First-principles data

| crystal | space group | system | theory | remark | result |
|---|---|---|---|---|---|
| beta-ZrNCl | - | -4.5% biaxial strain in (0001), no Poisson relaxation | rev-vdW-DF2 | - | mean electron mass 0.73 electron masses |
| ordered InP0.25As0.75 | R3m | - | PBE+D3 | - | volume 28.4 Å³ per atom |
| GaAlN2 | P3m1 | - | HSE06@PBE | - | calculated smallest direct gap 4.106 eV |
| BiSbO4 | Cmmm | - | WC | - | mean electron mass 0.37 electron masses |
| HfZrSe3Te | - | sheet, -0.5% biaxial strain in its plane | DFT-PBEsol | - | work function 5.02 eV |
| InI | Cmcm | - | rev-vdW-DF2 | - | calculated smallest direct gap 1.331 eV |
| ordered Hf0.25Zr0.25Ti0.5O2 | Cm | uniaxially strained by -1% along [010] | DFT-PBEsol | - | energy relative to the unstrained cell 0.846 meV/atom; uniaxial stress, positive in tension -2.084 GPa |
| Sc4AlN5 | R-3m | - | SCAN | doubtful: it includes the strain energy of another functional's geometry | energy of formation -2.03 eV per atom |
| Ge2Si | I-4m2 | ε_biax = -2% in the (110) plane | DFT-PBEsol | without LO-TO splitting | top optical phonon 412 cm⁻¹ |
| HfSnS4 | - | two-dimensional (2D) nanosheet | DFT-PBE | - | ionization potential 6.61 eV |
| WSeTe | - | sheet, +2.4% biaxial strain in its plane | DFT-PBEsol | doubtful | ionization potential 5.41 eV |
| ZrSn3S4Se4 | - | two-dimensional (2D) nanosheet | DFT-PBE | doubtful | electron affinity 5.79 eV |